{"formula": "low-density amorphous structure of InGaZnO4 at 5.53 grams per cubic centimetre", "case": "O atom (neighbours Ga at 1.84 Å (which has 4 O), Ga at 1.87 Å (4 O), In at 2.18 Å (6 O)), quenched sample no. 4, free of defects, convolved with a 1 eV broadening function, energies calibrated on the observed peak of ZnO", "xc": "r2SCAN with half a core hole", "remark": "such values missed their lab check; a learned potential made the glass", "onset of the O K-edge absorption (where the cross-section reaches 0.25 Mb) [eV]": 532.64, "centroid of the O K-edge absorption (over 528 to 548 eV) [eV]": 539.01, "peak energy of the O K-edge absorption (1st of 3 peaks) [eV]": 534.3, "peak energy of the O K-edge absorption (2nd of 3 peaks) [eV]": 537.0, "peak energy of the O K-edge absorption (3rd of 3 peaks) [eV]": 545.5}